Simulation summary

rocksalt TaC / AM05 / elastic constant C44 189.2 GPa / Poisson's ratio (Hill average) 0.224 / longitudinal speed of sound in a polycrystal 6.740 km/s / transverse speed of sound in a polycrystal 4.021 km/s / elastic Debye temperature 597.3 K; vs experiment: C44 = 153 GPa (B1, single crystal, ultrasonics), Poisson's ratio = 0.24 (face centered cubic), Debye temperature = 616 K (NaCl type, calorimetric)
HfPtO4 (I41md) / MACE-MPA-0 (machine-learned potential) / elastic constant C44 71.36 GPa / Poisson's ratio (Hill average) 0.355 / longitudinal speed of sound in a polycrystal 5.354 km/s / transverse speed of sound in a polycrystal 2.539 km/s / elastic Debye temperature 371.1 K
LiNbS<sub>2</sub> (P-6m2) / DFT-r2SCAN / elastic constant C44 -0.57 GPa
MgHf4N5 (I4/m) / MACE-MPA-0 (machine-learned potential) / elastic constant C44 130.3 GPa / Poisson's ratio (Hill average) 0.261 / longitudinal speed of sound in a polycrystal 5.959 km/s / transverse speed of sound in a polycrystal 3.388 km/s / elastic Debye temperature 498.9 K
SrInAlF<sub>6</sub> (P312) / DFT-r2SCAN / elastic constant C44 7.95 GPa
ZrTiSi (I4/mmm) / PET-OMat-S (machine-learned potential) / elastic constant C44 78.19 GPa / Poisson's ratio (Hill average) 0.278
Nb<sub>3</sub>Cr<sub>3</sub>Ge<sub>2</sub> (R32) / PET-OMat-S (machine-learned potential) / elastic constant C44 79.83 GPa / Poisson's ratio (Hill average) 0.318 / longitudinal speed of sound in a polycrystal 5.925 km/s / transverse speed of sound in a polycrystal 3.060 km/s / elastic Debye temperature 416.1 K
MgLi<sub>2</sub>SiS<sub>4</sub> (I-42m) / PET-MAD-S 1.6 (machine-learned potential) / elastic constant C44 24.27 GPa / Poisson's ratio (Hill average) 0.308 / longitudinal speed of sound in a polycrystal 6.013 km/s / transverse speed of sound in a polycrystal 3.166 km/s / elastic Debye temperature 388.4 K
ordered Ta<sub>0.375</sub>Nb<sub>0.625</sub> (R32) / MACE-MPA-0 (machine-learned potential) / elastic constant C44 47.32 GPa / Poisson's ratio (Hill average) 0.392 / longitudinal speed of sound in a polycrystal 4.641 km/s / transverse speed of sound in a polycrystal 1.955 km/s / elastic Debye temperature 247.9 K
PbSi<sub>6</sub>C<sub>3</sub>Ge<sub>4</sub> (R3m) / PET-MAD-S 1.6 (machine-learned potential) / elastic constant C44 42.28 GPa / Poisson's ratio (Hill average) 0.279 / longitudinal speed of sound in a polycrystal 5.902 km/s / transverse speed of sound in a polycrystal 3.265 km/s / elastic Debye temperature 416.8 K
LaAgZn2 (Fm-3m) / DFT-PBEsol / elastic constant C44 17.30 GPa / Poisson's ratio (Hill average) 0.386 / longitudinal speed of sound in a polycrystal 3.536 km/s / transverse speed of sound in a polycrystal 1.521 km/s / elastic Debye temperature 188.9 K
CaPt<sub>2</sub>GaSi (P4/nmm) / MACE-MPA-0 (machine-learned potential) / elastic constant C44 30.72 GPa / Poisson's ratio (Hill average) 0.427 / longitudinal speed of sound in a polycrystal 3.526 km/s / transverse speed of sound in a polycrystal 1.258 km/s / elastic Debye temperature 161.1 K
Ti<sub>2</sub>NbAl (P4/mmm) / MACE-MPA-0 (machine-learned potential) / elastic constant C44 75.91 GPa / Poisson's ratio (Hill average) 0.331 / longitudinal speed of sound in a polycrystal 5.960 km/s / transverse speed of sound in a polycrystal 2.997 km/s / elastic Debye temperature 387.4 K
Mn<sub>5</sub>CoNi (R3m) / MEAM (force field) / elastic constant C44 39.33 GPa / Poisson's ratio (Hill average) 0.354 / longitudinal speed of sound in a polycrystal 5.301 km/s / transverse speed of sound in a polycrystal 2.517 km/s / elastic Debye temperature 368.0 K
HfNbMnFe (F-43m) / SG4 / elastic constant C44 62.15 GPa / Poisson's ratio (Hill average) 0.317 / longitudinal speed of sound in a polycrystal 5.443 km/s / transverse speed of sound in a polycrystal 2.816 km/s / elastic Debye temperature 386.2 K
Ta<sub>4</sub>C<sub>3</sub>P (R-3m) / PET-OMat-S (machine-learned potential) / elastic constant C44 113.7 GPa / Poisson's ratio (Hill average) 0.292 / longitudinal speed of sound in a polycrystal 5.655 km/s / transverse speed of sound in a polycrystal 3.065 km/s / elastic Debye temperature 438.9 K
Pt2Ag3 (I4/mmm), on the lattice of Pt2Pd3 / MACE-MPA-0 (machine-learned potential) / elastic constant C44 92.52 GPa / Poisson's ratio (Hill average) 0.366 / longitudinal speed of sound in a polycrystal 4.466 km/s / transverse speed of sound in a polycrystal 2.050 km/s / elastic Debye temperature 276.1 K
Ru<sub>6</sub>HfGe<sub>4</sub> (P-6m2) / PET-OMat-S (machine-learned potential) / elastic constant C44 89.36 GPa / Poisson's ratio (Hill average) 0.351 / longitudinal speed of sound in a polycrystal 5.282 km/s / transverse speed of sound in a polycrystal 2.529 km/s / elastic Debye temperature 340.7 K
CaGeSe<sub>2</sub> (Fd-3m) / DFT-PBEsol / elastic constant C44 24.18 GPa / median energy of the optical transitions 3.819 eV / Poisson's ratio (Hill average) 0.242 / longitudinal speed of sound in a polycrystal 4.759 km/s / transverse speed of sound in a polycrystal 2.775 km/s / elastic Debye temperature 318.7 K
Ge<sub>3</sub>Si<sub>4</sub>C<sub>3</sub> (R3m) / PET-OMat-S (machine-learned potential) / elastic constant C44 53.56 GPa / Poisson's ratio (Hill average) 0.266 / Vickers hardness (empirical estimate) 8.936 GPa / longitudinal speed of sound in a polycrystal 6.806 km/s / transverse speed of sound in a polycrystal 3.843 km/s / elastic Debye temperature 514.0 K
LiAgSnN2 (P-4m2) / DFT (LDA) / elastic constant C44 28.98 GPa / Poisson's ratio (Hill average) 0.313 / longitudinal speed of sound in a polycrystal 5.105 km/s / transverse speed of sound in a polycrystal 2.664 km/s / elastic Debye temperature 372.3 K
Y<sub>3</sub>Ni<sub>2</sub>ZnAl<sub>3</sub> (P-62m) / SevenNet-0 (machine-learned potential) / elastic constant C44 29.79 GPa / Poisson's ratio (Hill average) 0.372 / longitudinal speed of sound in a polycrystal 4.670 km/s / transverse speed of sound in a polycrystal 2.107 km/s / elastic Debye temperature 265.0 K
HfNbZn6 (P4/mmm) / SevenNet-l3i5 (machine-learned potential) / elastic constant C44 56.57 GPa / Poisson's ratio (Hill average) 0.347 / longitudinal speed of sound in a polycrystal 4.468 km/s / transverse speed of sound in a polycrystal 2.160 km/s / elastic Debye temperature 287.3 K
IrCo<sub>8</sub> (I4/mmm) / PET-OMat-S (machine-learned potential) / elastic constant C44 139.3 GPa / Poisson's ratio (Hill average) 0.256 / longitudinal speed of sound in a polycrystal 5.213 km/s / transverse speed of sound in a polycrystal 2.984 km/s / elastic Debye temperature 439.3 K